Computed values

Experimentally, bulk Ga2O3 (corundum, R-3c) has a smallest direct gap of 5.32 eV. HSE06@PBE gives a (0001)-oriented surface of α-Ga2O3 in R-3c, No. 167 (4.5 Å film) a calculated minimum vertical band gap of 4.039 eV.
GGA-PBE predicts that a neutral scandium-on-copper antisite defect (Sc_{Cu}) in B2 ScCu (32-atom cell, Cu-rich) has a formation enthalpy of 2.26 eV.
GGA-PBEsol predicts that arsenic-site silicon (Si_{As}) (site 1 of 2) in Ga2PAs in R3m, No. 160 (1 in 8) has an a-axis lattice constant of 3.912 Å, a cell parameter along the c axis of 38.58 Å, a mean distance between the dopant and its 4 nearest neighbours of 2.372 Å and a volume change per atom of -0.261 %.
GLLB-SC gives Sn2SeTe in P21/m, No. 11 a calculated band gap of 1.01 eV.